First-principles data

| Formula | Symmetry | System | Method | Remark | Result | measured |
|---|---|---|---|---|---|---|
| ZrScSi | P4/nmm, tetragonal | - | GGA-PBEsol | - | DOS within ~0.2 eV of EF 0.812 states/eV per atom; GH 45.58 GPa; VRH-averaged elastic modulus E 118.4 GPa; second-order elastic constant C11 129.2 GPa; second-order elastic constant C12 86.24 GPa; second-order elastic constant C13 60.04 GPa | - |
| LaNi4In6 | I-42m | (001) surface, 9.5 Å film | r²SCAN | - | surface formation energy 1.3 J/m² | - |
| MgB2F8 | C2/m, monoclinic | neutral F-site vacancy (site 1 of 3), 33-atom supercell, referenced to the pure elements | HSE06+D3(BJ) | doubtful: it includes the strain energy of another functional's geometry | E_f 6.8 eV | - |
| uranium diarsenide | Pnma, orthorhombic | - | r²SCAN | - | magnetization M 0.7 Bohr magnetons per atom | - |
| AuCoO2 | R-3m | neutral Co vacancy, 28-atom cell | r²SCAN | - | total spin magnetic moment of the cell 3 μ_B; largest atomic spin magnetic moment 0.222 μ_B | - |
| BiGaPd2Ti2 | I-42d, tetragonal | (110) slab, 4.3 Å thick | TASK | - | VBM depth below vacuum 3.9 eV | - |
| FeLaSrBaO6 | F-43m, cubic | - | MS2 | not the ground state | magnetization M 0.3 Bohr magnetons per atom | - |
| Co5V2Ta | Cmmm, orthorhombic | - | GGA-PBEsol | - | lattice constant a 6.982 angstrom; unit-cell parameter b 7.380 angstrom; c 3.590 angstrom; density 10.37 g cm⁻³; ⟨dNN⟩ 2.421 angstrom; average distance from V to its 12 nearest neighbors 2.548 angstrom | - |
| CoFeSrSi2 | - | thin film exposing the (100) face, ~12 Å thick, outermost Sr replaced by Eu | r²SCAN | doubtful | DOS within ~0.2 eV of EF 0.759 states/eV per atom; degree of spin polarisation around EF 13.39 %; largest atomic spin magnetic moment 6.849 μ_B | - |
| InRhRuHf | F-43m, cubic | substitutional Al on the In site, on 1 of 8 sublattice sites | GGA-PBEsol | - | DOS within ~0.4 eV of EF 0.183 states/eV per atom | - |
| GaAu4Hf | Cmmm, orthorhombic | (100) slab, 4.9 Å thick | r²SCAN+SOC | - | calculated bandgap energy 0.0 eV | - |
| ordered Cu2ZnSi0.5Ge0.5S4 | C2, monoclinic | - | HSE | doubtful: it includes the strain energy of another functional's geometry | E_f -0.6 eV/atom | - |
| Co3Zr2Si4 | Cmce, orthorhombic | - | r²SCAN | - | calculated bandgap energy 0.0 eV | - |
| Rh4MnLa2B4 | C2/m, monoclinic | - | r²SCAN | - | E_f -0.7 eV/atom | - |
| Al5RhY | P4/mmm, tetragonal | - | r²SCAN | - | DOS within ~0.4 eV of EF 0.259 states/eV per atom | - |
| magnesium metasilicate ilmenite | - | substitutional C on the O site, on 1 of 42 sublattice sites | AM05 | doubtful | calculated largest energy gap near the Fermi level 2.893 eV | undoped MgSiO3 (enstatite, Pbca): band gap 8.8 eV (300 K, normal-incidence specular reflectance) |